Computed values

1. triclinic C10H10FeN4O10 (P-1): r²SCAN+rVV10 shifted to the HSE06 gap n (λ = 589 nm, E at 51° to a) 1.45, index of refraction at 589 nm along a principal axis tilted 25° from b 1.78, index of refraction at 589 nm for light polarized 25° from the c-axis 1.87
2. Rb3CdMn2Cl9 (P-3m1): r²SCAN+U+rVV10 shifted to the HSE06 gap direct absorption onset at α = 1 μm⁻¹ 4.49 eV, computed absorption onset relative to the band gap 0.32 eV, direct absorption onset at α = 10 μm⁻¹ 5.50 eV, α at 589 nm (direct transitions only) 0.00 per μm, ideal solar cell efficiency for a 0.5 μm thick absorber with direct absorption only 0.0 %
3. rhombohedral ZnSrSbI (R-3m): r²SCAN+rVV10 volume 33.1 Å³/atom
4. orthorhombic VSbS3 (Pnma): r²SCAN+rVV10 effective electron mass in the b direction 2.0 m₀, m_e* along c 2.3 m₀, a-axis electron effective mass 2.9 m₀
5. orthorhombic MnAcCsSe3 (Cmcm): r²SCAN+rVV10 occupation n_5p per Cs atom 6.0, DOS-weighted average of E − E_VBM over occupied Cs 5p states -7.90 eV, occupation n_3d per Mn atom 5.4, DOS-weighted average of E − E_VBM over occupied Mn 3d states -2.53 eV, occupation n_6d per Ac atom 1.9, occupation n_5f per Ac atom 0.5
6. Na3Li3HgBr8 (R-3m): r²SCAN + spin-orbit coupling hole-band spin splitting 0.00 meV, valence-band spin-splitting strength α_v 0.00 eV Å, conduction band spin-splitting energy 0.00 meV, coefficient α of the linear-in-k spin splitting in the conduction band 0.00 eV Å
7. FeP5O15 (P21/m): r²SCAN+U+rVV10 effective density of states at the valence band edge at 300 K 2e+20 per cm³, splitting between the top valence band and the next same-spin band 0.00 eV, depth of the opposite-spin valence-band top below the VBM 0.09 eV
8. HfZr2S6 (C2/m): r²SCAN+rVV10 enthalpy of formation -1.80 eV atom⁻¹